DFT results

Sc6Ti21C26 (Fm-3m) was studied in DFT-r2SCAN, where its ρ equals 4.60 g/cm³, its formation energy with respect to competing phases equals 56 meV atom⁻¹, its E_coh equals 6.90 eV per atom and its DOS(E_F) equals 0.19 per eV per atom. YMg2B2N4Br (P-3m1) was studied in DFT-r2SCAN, where its ρ equals 3.42 g/cm³ and its E_coh equals 5.41 eV per atom. Within DFT-r2SCAN, AlSi2C2N (Pmn21) is found to have a ρ of 3.23 g/cm³, a formation energy with respect to competing phases of 27 meV atom⁻¹ and an E_coh of 6.21 eV per atom. Within DFT-r2SCAN, Y3InO6 (yttrium indium oxide) (R-3) is found to have a ρ of 5.47 g/cm³, a formation energy with respect to competing phases of 9 meV atom⁻¹ and an E_coh of 6.52 eV per atom. Within DFT-r2SCAN, Mn4Fe3CuAs4 (Pm) is found to have a ρ of 7.05 g/cm³, a formation energy with respect to competing phases of 80 meV atom⁻¹, an E_coh of 3.74 eV per atom and a DOS(E_F) of 0.34 per eV per atom. MgAl2O4 (R-3m) was studied in DFT-r2SCAN, where its ρ equals 3.27 g/cm³ and its E_coh equals 5.98 eV per atom. In the lab, MgAl2O4 (Fd-3m) shows a cohesive energy of 6.101 eV per atom. In the lab, MgAl2O4 (spinel, Fd-3m) shows a density of 3.58 g/cm³ (transparent ceramic). Zr12As13 (zirconium arsenide) (P2/m) was studied in DFT-r2SCAN, where its ρ equals 6.47 g/cm³, its formation energy with respect to competing phases equals 41 meV atom⁻¹, its E_coh equals 5.47 eV per atom and its DOS(E_F) equals 0.39 per eV per atom. Ti4Ta2InC4Sb2 (P3m1) (spin polarisation off) was studied in DFT-r2SCAN, where its ρ equals 8.44 g/cm³, its E_coh equals 6.32 eV per atom and its DOS(E_F) equals 0.392 per eV per atom. Within DFT-r2SCAN, Lu2ZnSe4 (lutetium zinc selenide) (Pnma) is found to have a ρ of 6.69 g/cm³, a formation energy with respect to competing phases of 24 meV atom⁻¹ and an E_coh of 4.61 eV per atom. CsCuS4 (cesium copper sulfide) (P212121) was studied in DFT-r2SCAN, where its ρ equals 3.36 g/cm³, its formation energy with respect to competing phases equals 1 meV atom⁻¹ and its E_coh equals 3.26 eV per atom. TiMo2B2 (titanium molybdenum boride) (P4/mbm) was studied in DFT-r2SCAN, where its ρ equals 7.72 g/cm³, its formation energy with respect to competing phases equals 4 meV atom⁻¹, its E_coh equals 6.33 eV per atom and its DOS(E_F) equals 0.21 per eV per atom. Ca4Ni4MoO3(PO4)(P2O7)3 (P1) was studied in r2SCAN+U, where its ρ equals 3.67 g/cm³ and its formation energy with respect to competing phases equals 46 meV atom⁻¹. Within DFT-r2SCAN, Sr2LaN2Cl (P-3m1) is found to have a ρ of 4.89 g/cm³, a formation energy with respect to competing phases of 10 meV atom⁻¹ and an E_coh of 4.69 eV per atom. CoIrP (cobalt iridium phosphide) (F-43m) was studied in DFT-r2SCAN, where its ρ equals 12.24 g/cm³, its formation energy with respect to competing phases equals -8 meV atom⁻¹, its E_coh equals 5.55 eV per atom and its DOS(E_F) equals 0.35 per eV per atom. Within DFT-r2SCAN, Lu2Sn2O7 (lutetium tin oxide) (Fd-3m) is found to have a ρ of 8.50 g/cm³, a formation energy with respect to competing phases of -18 meV atom⁻¹ and an E_coh of 5.98 eV per atom. Within DFT-PBEsol, KTlLa4O4Te3 (I4mm) is found to have a ρ of 6.57 g/cm³ and a formation energy with respect to competing phases of 31 meV atom⁻¹. Within DFT-r2SCAN, Fe2B3 (P63/mmc) is found to have a ρ of 6.18 g/cm³, a formation energy with respect to competing phases of 170 meV atom⁻¹ and a DOS(E_F) of 0.26 per eV per atom. Within DFT-r2SCAN, Lu2O2(CO3) (C2/c) is found to have a ρ of 7.99 g/cm³, a formation energy with respect to competing phases of -44 meV atom⁻¹ and an E_coh of 6.85 eV per atom. Within DFT-r2SCAN, Si39C41 (P-4) is found to have a ρ of 3.23 g/cm³, a formation energy with respect to competing phases of 40 meV atom⁻¹ and an E_coh of 6.43 eV per atom. Within DFT-r2SCAN, intermetallic TmTa2Pt15Sn2 (I4/mmm) is found to have a ρ of 19.02 g/cm³, a formation energy with respect to competing phases of 6 meV atom⁻¹ and a DOS(E_F) of 0.17 per eV per atom. Within DFT-r2SCAN, AgPtO3 (silver platinum oxide) (P-1) is found to have a ρ of 9.21 g/cm³, an E_coh of 3.81 eV per atom and a DOS(E_F) of 0.486 per eV per atom. Ba3Bi4O12 (barium bismuth oxide) (Im-3m) was studied in DFT-r2SCAN, where its ρ equals 7.61 g/cm³, its formation energy with respect to competing phases equals 22 meV atom⁻¹, its E_coh equals 4.31 eV per atom and its DOS(E_F) equals 0.08 per eV per atom. Within DFT-r2SCAN, perovskite BaSnO3 is found to have a ρ of 7.16 g/cm³, a formation energy with respect to competing phases of -36 meV atom⁻¹ and an E_coh of 5.23 eV per atom. In experiments on it, the density is 7.24 g/cm³ (cubic, 298 K). Within DFT-r2SCAN, NaSi (C2/c) is found to have a ρ of 1.81 g/cm³, a formation energy with respect to competing phases of -63 meV atom⁻¹ and an E_coh of 2.95 eV per atom. Within DFT-r2SCAN, Sr6Mn2Fe2O13 (strontium manganese iron oxide) (Cmmm) is found to have a ρ of 5.32 g/cm³, a formation energy with respect to competing phases of 10 meV atom⁻¹ and an E_coh of 5.38 eV per atom. Within r2SCAN+rVV10, defect pyrochlore TlTaO3 is found to have a ρ of 9.59 g/cm³ and an E_coh of 6.36 eV per atom. intermetallic Rh2FeIn (Fm-3m) was studied in DFT-r2SCAN, where its ρ equals 10.46 g/cm³, its formation energy with respect to competing phases equals 18 meV atom⁻¹, its E_coh equals 4.84 eV per atom and its DOS(E_F) equals 1.02 per eV per atom. Within DFT-r2SCAN, TlCaB5O10 (P21/c) is found to have a ρ of 4.69 g/cm³, a formation energy with respect to competing phases of 12 meV atom⁻¹ and an E_coh of 6.20 eV per atom. Within DFT-r2SCAN, La3ZnAlO7 (lanthanum zinc aluminum oxide) (P63) is found to have a ρ of 6.18 g/cm³, a formation energy with respect to competing phases of 62 meV atom⁻¹ and an E_coh of 6.31 eV per atom. intermetallic Ni2ZrSn (P63/mmc) was studied in DFT-r2SCAN, where its ρ equals 8.58 g/cm³, its formation energy with respect to competing phases equals 44 meV atom⁻¹, its E_coh equals 5.09 eV per atom and its DOS(E_F) equals 0.76 per eV per atom. Experimentally, Ni2ZrSn (MnCu2Al type (Heusler), Fm-3m) has a density of 8.82 g/cm³ (X-ray density, X-ray powder diffraction). RhZnAl2 (P63/mmc) was studied in DFT-r2SCAN, where its ρ equals 6.10 g/cm³, its formation energy with respect to competing phases equals 71 meV atom⁻¹, its E_coh equals 4.11 eV per atom and its DOS(E_F) equals 0.27 per eV per atom. Within DFT-r2SCAN, intermetallic Nb2Ni8TlBi2 (I4/mmm) is found to have a ρ of 9.82 g/cm³, an E_coh of 4.51 eV per atom and a DOS(E_F) of 0.443 per eV per atom.